Simulation summary

Task: estimate the PBEsol result for BaGa4Sn (11-20) in #156 (9.5 Å thick layer).
Answer: density of states within about 0.2 eV of the Fermi level 0.427 states/eV per atom

Task: estimate the PBEsol result for S3SnSr (010) in #62 (5.8 Å thick layer).
Answer: mean distance to the nearest neighbour 2.523 Å, distance between the film's outermost nuclei 6.545 Å and shortest distance between two atoms 2.341 Å

Q: What does LDA give for chalcopyrite AgAlSe2 (110) (4.2 Å thick layer)?
A: The surface energy is 0.44 J/m².

Q: What does HSE06@PBE give for a thin (110)-oriented layer of AsIn (~9 Å thick) (remark: doubtful: the k-mesh, or the interpolation on it, may be too coarse)?
A: The ionization potential is 5.23 eV.